* Hf3V5N8 (Pmm2): WC calculated E_g 0.0 eV
* orthorhombic TiTaRuCo5 (Pmm2, orthorhombic), -1% isotropic strain within the (100) plane: GGA-PBEsol electronic DOS in a window of about ±0.2 eV centered on the Fermi energy 1.165 states/eV per atom, strain energy 3.070 meV/atom, mean in-plane normal stress in the tension-positive convention -3.883 GPa
* cubic LaVO3 (Pm-3m, cubic): r²SCAN calculated E_g 0.0 eV [experiment: LaVO3 (Pnma): optical gap 1.0 eV (indirect absorption edge, approximate)]
* hexagonal VSSe (P-6m2, hexagonal): PBE+D3(BJ) crystallographic density D_x 5.043 g/cc, mean nearest-neighbour (NN) spacing 2.413 angstrom, cell length a 3.216 angstrom, unit-cell edge length c 11.91 angstrom, average distance from the V site to its 6 nearest neighbors 2.413 angstrom
* monoclinic ordered Hf0.2Zr0.6Ti0.2N (Cm, monoclinic), +2.4% axial strain in the [001] direction: GGA-PBEsol cell length a 10.51 angstrom, unit-cell parameter b 3.151 angstrom, unit-cell edge length c 7.951 angstrom, crystallographic density D_x 8.326 g/cc, mean nearest-neighbour (NN) spacing 2.211 angstrom, minimum first-shell distance around N 2.167 angstrom
* trigonal PbSnP2 (P3m1, trigonal): PBE+D3(BJ) (remark: without LO-TO splitting) maximum zone-center phonon frequency (no LO-TO splitting) 362 cm^-1
* rhombohedral Ti3V2CN4 (R-3m, rhombohedral), -2.4% axial strain in the [11-20] direction: MACE-MPA-0 (machine-learned potential) mean atomic volume 9 Å^3/atom
* orthorhombic Na4Li2VO5 (Cmcm, orthorhombic): r²SCAN magnetic moment 0.1 μB per atom
* monoclinic ZrTi2GeO8 (P2, monoclinic), +1.5% axial strain in the [010] direction: GLLB-SC CBM effective mass 1.62 m0
* monoclinic GeSi2N4 (Pm, monoclinic), uniaxially strained by +3% along [100], zero transverse strain: GGA-PBEsol (remark: doubtful) strain energy 10.75 meV/atom
* tetragonal Ba2SnZrO6 (P4/mmm, tetragonal): r²SCAN ΔH_f -3.0 eV atom⁻¹
* monoclinic ZrVSi4 (P2/c, monoclinic): SevenNet-0 (machine-learned potential) shear modulus (VRH average) 42.66 GPa, Young's modulus (Voigt–Reuss–Hill average) 117.0 GPa, Poisson's ratio ν_H in the Hill approximation 0.371, polycrystalline P-wave velocity 6.606 km s⁻¹, S-wave velocity of the polycrystalline material 2.989 km s⁻¹, θ_D from elastic constants 409.1 K